First-principles data

MoO2Br2(ads) → MoOBr2(ads) + O(ads) on tetragonal MoSi2(110) (Mo/Si termination) was studied in optB88-vdW//rev-vdW-DF2 (remark: the same calculation in rev-vdW-DF2 missed its lab check; it probably has a faster way to split; no saddle, as the path falls straight to the products), where its energy of the proposed path's top above the adsorbed reactant equals 0.22 eV and its energy of the proposed path's top relative to the gas-phase reactant equals -3.76 eV.
Within rev-vdW-DF2, the reaction Cu(iPr-amd)* → Cu* + iPr-amd* on Al-terminated θ-CuAl2(001) precovered with 16.4 H per nm² (1.83 nm² cell, iPr-amd: N,N'-diisopropylacetamidinate) (remark: this method missed its lab check on clean surfaces' barriers; the surface itself rearranges; the layer rearranges into a higher form than its reference, and a lower one may exist; may include a further rebuilding of the surface; the barrier may be far too high, as the top wasn't joined to the reactant; no saddle, as the path falls straight to the products) is found to have an energy of the proposed path's top above the adsorbed reactant of 1.50 eV.
the elementary step BH2I* + * → BH2* + I* on Mo(111) was studied in RPBE//rev-vdW-DF2 (remark: no saddle was found on the path), where its energy of the proposed path's top above the adsorbed reactant equals 0.02 eV.
cyclo[CH(O)CH2CH2CHCHCH2CH2CH]_ads → cyclo[CCH(O)CH2CH2CHCHCH2CH2]_ads + H_ads at the iridium (100) surface was studied in r2SCAN+rVV10//rev-vdW-DF2 (remark: the same calculation in rev-vdW-DF2 missed its lab check; no saddle was found on the path), where its energy of the proposed path's top above the adsorbed reactant equals 0.00 eV.